NaErO2 (C2/c), at 300 K; r²SCAN; a-axis lattice thermal conductivity: 5.6 W/(m K); κ_L,b: 5.4 W/(m K); κ_ph ∥ c: 6.7 W/(m K)
CrMg2N3 (#36); r²SCAN; net magnetic moment μ: 0.2 Bohr magnetons per atom
AuCe2OP2 (#2), at 600 K; r²SCAN; third- to second-order force ratio F_3/F_2 in percent at classical thermal displacements: 28; percent of heat-carrying phonon scattering due to four-phonon processes: 11; tunnelling contribution as a percentage of thermal conductivity: 11
AlBaF6Li (#14), valence-band holes; r²SCAN + spin-orbit coupling (remark: The holes are so heavy that they may hop rather than move in bands, which the calculation assumes); absolute Seebeck coefficient S(T = 600 K) at doping level N = 1e+18 cm⁻³: 903 μV/K; absolute Seebeck coefficient S(T = 600 K) at doping level N = 1e+19 cm⁻³: 704 μV/K; absolute Seebeck coefficient S(T = 600 K) at doping level N = 1e+20 cm⁻³: 506 μV/K; absolute Seebeck coefficient S(T = 600 K) at doping level N = 1e+21 cm⁻³: 308 μV/K
AgCrF4O (#2), at 300 K; r²SCAN+U; third- to second-order force ratio F_3/F_2 in percent at classical thermal displacements: 20; percent of heat-carrying phonon scattering due to four-phonon processes: 15; tunnelling contribution as a percentage of thermal conductivity: 14
FeIr2 (#63); r²SCAN; Fe rms displacement from equilibrium along a, ⟨u_a²⟩^(1/2), at 298 K: 0.062 Å; r.m.s. amplitude of vibration of iron parallel to the b axis at 298 K: 0.064 Å; square root of the c-axis mean-square displacement (MSD) of Fe at 298 K: 0.066 Å; Ir rms displacement from equilibrium along a, ⟨u_a²⟩^(1/2), at 298 K: 0.058 Å; r.m.s. amplitude of vibration of iridium parallel to the b axis at 298 K: 0.055 Å; square root of the c-axis mean-square displacement (MSD) of Ir at 298 K: 0.054 Å
CdMg2Te5Zn2 (#119); r²SCAN + spin-orbit coupling; relaxation-time-normalized electrical conductivity of the undoped crystal parallel to the a axis at 900 K: 0.00012 ×10¹⁸ per Ω m s; undoped electrical conductivity over relaxation time along the c axis at 900 K: 8.1e-05 ×10¹⁸ per Ω m s
Cu2Fe5O24P6 (#2); r²SCAN+U; P–O nearest-neighbor distance: 1.50 Å; Fe–O nearest-neighbor distance: 1.86 Å; Cu–O nearest-neighbor distance: 1.92 Å